We ran DFT-r2SCAN on a Mo-for-Ti substitution (6-fold site) in Ti$_{3}$NiGe$_{2}$Si$_{2}$ (#6) (1 in 12) and found that its lattice parameter a is 4.910 Å, its b-axis lattice constant is 3.613 Å, its c lattice constant is 6.818 Å, its doped-site bond distance d$_{avg}$, averaged over the 6 nearest neighbours is 2.545 Å and its relative change in volume per atom is -0.593 %.

We ran DFT-HSE06 on Cs$_{2}$SiH$_{6}$ (#225) and found that its CBM effective mass is 0.43 m_e.

We ran PET-MAD-S 1.6 (machine-learned potential) on Sr$_{3}$Cu$_{2}$Sn$_{4}$ (#12) and found that its ΔH$_{f}$ is -0.55 eV atom⁻¹.

We ran HSEsol on Sr$_{2}$MgIn$_{3}$Al$_{4}$ (#115) and found that its N(E) within ~0.4 eV of E$_{F}$ is 0.220 states/eV per atom.